Calculated properties

## tetragonal VTa2B2(100) surface (P4/mbm)
r2SCAN meta-GGA results
E_vac − E_F: 3.98 eV

## monoclinic GaScSrBaO5 (Cc)
r2SCAN meta-GGA results
formation energy from the elements: -3.05 eV atom⁻¹